[mBJ] SbAsSSeI2 (space group P21), 2 + 2 superlattice: computed band-gap energy = 1.71 eV
[PBEsol] ordered Ta0.5Nb0.5SiC2 (space group P3m1, No. 156), 2 + 2 superlattice: average volume per atom = 12.1 Å^3/atom
[PET-OMAD-S (machine-learned potential)] ordered AgGa0.5Al0.5Se2 (space group I-4, No. 82): elastic modulus C44 = 13.73 GPa
[SevenNet-0 (machine-learned potential)] ordered Hf0.5Zr0.5WN2 (space group P-3m1, No. 164), 1 + 1 superlattice: average volume per atom = 10.8 Å^3/atom
[PBE] Bi3N4, atomically thin sheet: density of electronic states g(E) within roughly 0.2 eV on either side of the Fermi level = 0.626 states/eV per atom
[HSE06@PBE] SnSb2Te4, atomically thin sheet, two layers, parallel, Te over a deeper Te: IP = 4.72 eV
[r²SCAN+D3(BJ)] BiSbSe3, atomically thin sheet, two layers, parallel, Se over a deeper Se: interlayer binding energy of the bilayer = 0.315 J/m²
[PBE] Fe2MnCoB4 (space group Pm, No. 6), 2 + 2 superlattice: average volume per atom = 8.0 Å^3/atom
[PBEsol] CuAu-ordered GaSb0.5As0.5, 1 + 1 superlattice (remark: doubtful): polycrystalline shear modulus in the Voigt-Reuss-Hill approximation = 32.14 GPa, E_VRH = 81.55 GPa, ν_H = 0.269, Vickers hardness H_V from an empirical formula = 4.853 GPa, polycrystalline P-wave velocity = 4.314 km s⁻¹, isotropic aggregate V_S = 2.426 km s⁻¹
[PBE] ordered Cd0.5Zn0.25Hg0.25S0.5Se0.5 (space group R3m, No. 160), 1 + 1 superlattice: density = 5.568 g/cm³, average distance from each atom to its closest neighbor = 2.527 angstrom, unit cell dimension a = 4.214 angstrom, c = 41.48 angstrom, mean bond length at the Hg site for 4-fold coordination = 2.642 angstrom, mean bond length at the Zn site for 4-fold coordination = 2.500 angstrom
[PBEsol] YNbN2Se (space group P-6m2): E_f = -1.42 eV per atom
[LDA (VWN)] Zr4C2SeS (space group P-6m2), 1 + 1 superlattice: computed band-gap energy = 0.00 eV
[PBE] GeBrI, atomically thin sheet (remark: doubtful): IP = 6.41 eV
[PW91] AlB2P2As (space group I-4m2, No. 119): computed band-gap energy = 0.60 eV
[MACE-MPA-0 (machine-learned potential)] In4N2SbAs (space group Pmm2), 1 + 1 superlattice: average volume per atom = 23.0 Å^3/atom
[optB88-vdW] KLaHfTiO6 (space group Pmm2, No. 25), 2 + 2 superlattice: average volume per atom = 13.1 Å^3/atom